Computed values

compound, symmetry, case, method, remark, calculated energy band gap [eV]
Nb2Co4Al3, P-3m1, -, HSEsol, -, 0.0
Na2AgTlF6, R3, -3% biaxial strain in the (11-20) plane, B3LYP, -, 3.1
Sr2RhZnN, P4/mmm, -, HSEsol, -, 0.0
PbGe11, C222, -, DFT-r2SCAN, -, 0.0
beta-acetonitrile (C2H3N), Cmc21, "+4.5% uniaxial strain along [010], other dimensions held", M06, -, 9.0
Co4PtNi, Pmm2, -, HSE12, doubtful: the cell isn't fully relaxed, 0.0
Ru3Pt2PdNi6, Pmm2, on the lattice of Fe3Pt2PdNi6, DFT-HSE06, -, 0.0
PtCu3Al6, P3m1, -, DFT-HSE06, -, 0.0
CoCu7, P-6m2, keeping the Cu7Ag lattice, OFR2, -, 0.0
FeCoNi2B4, Pm, uniaxial strain ε = +1.5% along [100], DFT-r2SCAN, -, 0.0
Sn6CuTe2, P-62m, -, DFT-PBEsol, -, 0.0
BaAg2PbSSe3, Cm, -, DFT-HSE06, -, 0.0
Co4As4Te3Se, R3, -, DFT-HSE06, -, 1.1
K3Mg2F7, I4/mmm, -, evGW@r2SCAN, -, 12.2
Si3N, Cmmm, under 4.5 GPa, vdW-DF2, -, 0.0
LaAgSeSO8, P3m1, "biaxially strained by +2.4% in the (0001) plane, cell otherwise fixed", DFT-HSE06, -, 4.9
Ba2CuNi3P8, P-4m2, -, DFT-HSE06, -, 0.0
MnCo4Te6, R-3, -2% biaxial strain in the (0001) plane, DFT-HSE06, not the ground state, 0.0
Au2SnSb, P4/mmm, +0.8% uniaxial strain along [110], DFT-r2SCAN, -, 0.0
H8N2ClF, F-43m, -, DFT-HSE06, -, 7.1
AgCuIn2S4, I-42m, +3.38% shear strain between [001] and [110], DFT-HSE06, -, 1.2
Lu6TeSSe, Cm, -, WC, -, 0.0
C5H8Te3, C2/c, -, HLE17, -, 1.2
C7H3F2As, P2_1/m, under 2 GPa, HSE12s, -, 2.6